| Crystal | Symmetry | System | Functional | Remark | Result | experimental value |
|---|---|---|---|---|---|---|
| WMo2C3 | Cm | (010) facet, film thickness 4.3 Å | r2SCAN meta-GGA | - | work function 4.37 eV | - |
| Rb2Hf2O5 | P4/mmm | - | GGA-PBEsol | - | lattice constant a 4.021 Å; lattice constant c 8.965 Å | - |
| KRb2Au3Sb2 | R-3m | Ba substituting for K, 1 in 4 | PET-MAD-S 1.6 (machine-learned potential) | - | substitution energy -0.80 eV | - |
| InGa2P3 | Imm2 | (010) facet, film thickness 5.9 Å | HSE06@PBE | - | theoretical band gap 0.82 eV | - |
| MoWS2Te2 | P3m1 | - | r2SCAN meta-GGA | - | theoretical gap between filled and empty levels 0.000 eV | - |
| NiPd | - | (110) thin film, approximately 8 Å thick, {100} in cubic notation, with gold replacing the outermost nickel | GGA-PBE | - | net moment 0.31 μB/atom | - |
| Bi2Sb2Se3Te3 | Cm | sheet, 3 layers | r2SCAN+D3(BJ)-ATM | doubtful | electron affinity 5.14 eV | - |
| hcp Ni | P63/mmc | (10-10) surface, 8.6 Å film | PET-OMat-S (machine-learned potential) | - | surface energy 2.05 J/m2 | Ni (Fm-3m): mean surface energy 2.385 J/m² (high temperature, printed temperature unit doubtful) |
| MnBi | P63/mmc | (11-20) surface, 4.1 Å film | DFT-LDA | - | surface energy 0.85 J/m2 | - |
| Ga4PN3 | P-43m | Se incorporated on the P sublattice, 1 out of 4 | PET-MAD-S 1.6 (machine-learned potential) | - | substitution energy 0.02 eV | - |
| CdZnS2 | R3m | (11-20) surface, 9.8 Å film | DFT-LDA | - | ionization energy 6.11 eV | - |
| SiC | C2/m | (100) surface, 14.9 Å film | r2SCAN+D3(BJ) | - | ionization energy 4.23 eV | SiC (cubic, F-43m): ionisation energy 7 eV (photoemission threshold) |